Computed values

Formula	Symmetry	Case	Functional	Remark	Result	experiment
FeB-type manganese monoboride	-	-	PBEsol	-	ΔH_f -0.55 eV/atom	formation enthalpy = -75.3 kJ/mol (orthorhombic, 298.15 K)
HfCu (110) surface	Pm-3m, cubic	9.0 Å thick film	PBEsol	-	theoretical electronic band gap 0.00 eV	-
GaAl5P4Sb2	Cm	-	LDA	-	theoretical largest energy gap near the Fermi level 0.235 eV; theoretical energy separation between the highest filled and lowest empty states 0.235 eV	-
Zr2TiN3	P2/m	Nb substituting for Zr (site 2 of 3), 25% Nb	r2SCAN	-	density of states N(E) averaged over approximately E_F ± 0.4 eV 0.392 states/eV per atom	-
palladium silicide (Pd2Si)	Fm-3m, cubic	Cu-on-Pd substitution, on 1 of 16 sublattice sites	PBEsol	-	substitutional energy 1.25 eV	-
LaAuGe	P63mc	(11-20) surface, 6.7 Å film	WC	doubtful: it includes the strain energy of another functional's geometry	surface energy 1.40 J/m²	-
zinc-blende GaN	F-43m	(110) surface, 9.6 Å film	PBEsol+D3(BJ)	-	electron affinity χ 4.38 eV	GaN (P63mc): electron affinity = 4.1 eV
InAlO3	Cm, monoclinic	-	PBE	doubtful	hole eff. mass (directional harmonic avg.) 2.646 m_0	-
Cs4Si2AsP3	Cm, monoclinic	-	PBEsol	-	average nearest-neighbor distance around P (CN = 2) 2.284 Å; average nearest-neighbor distance around As (CN = 2) 2.398 Å	-
rock-salt zirconium nitride	-	-	SCAN	-	density of states N(E) averaged over approximately E_F ± 0.2 eV 0.316 states/eV per atom; avg. Fermi velocity v_F 10.63 10⁵ m/s	-
Si2CGe	P3m1	(11-20) surface, 8.7 Å film	PBEsol	-	theoretical electronic band gap 0.00 eV	-
MgZnO2	Cm	neutral Li interstitial, 36-atom cell, from the pure elements	vdW-DF-C09	doubtful: it includes the strain energy of another functional's geometry	formation enthalpy 0.44 eV	-